Simulation summary

1. La3B2N4(121) (Immm): r2SCAN work function φ 1.7 eV